NbBiSrBaO6 (P222)
functional: r2SCAN
energy offset between the first and second valence bands: 0.00 eV

MoNaRbO4 (P2_1/m)
functional: r2SCAN
energy offset between the first and second valence bands: 0.00 eV

C11H10F2O2 (P-1)
functional: r2SCAN+rVV10
energy offset between the first and second valence bands: 0.07 eV

InLa2SbO7 (Imma)
functional: r2SCAN
energy offset between the first and second valence bands: 0.37 eV

LuAgRb2F6 (I4/m)
functional: r2SCAN
energy offset between the first and second valence bands: 0.01 eV

AgSrP3O9 (P-1)
functional: r2SCAN
energy offset between the first and second valence bands: 0.00 eV

ReRaH9 (P6_3/mmc)
functional: r2SCAN
energy offset between the first and second valence bands: 0.00 eV

Zn2SrAs2 (P-3m1)
functional: r2SCAN
energy offset between the first and second valence bands: 0.00 eV

Al2GeSe (I-42d)
functional: r2SCAN
energy offset between the first and second valence bands: 0.00 eV

RhKF4 (C2/c)
functional: r2SCAN
energy offset between the first and second valence bands: 0.00 eV

HfAg4Se4 (I-42m)
functional: r2SCAN+rVV10
energy offset between the first and second valence bands: 0.03 eV

queitite (Pb4Zn2Si3O15S)
functional: r2SCAN
energy offset between the first and second valence bands: 0.16 eV

Hg2NaF5 (Cmcm)
functional: r2SCAN
energy offset between the first and second valence bands: 0.12 eV

NaLi2LaP2 (P-3m1)
functional: r2SCAN
energy offset between the first and second valence bands: 0.06 eV

Au2PbF8 (I422)
functional: r2SCAN
energy offset between the first and second valence bands: 0.17 eV

SrKGeCl5 (C2/c)
functional: r2SCAN+rVV10
energy offset between the first and second valence bands: 0.00 eV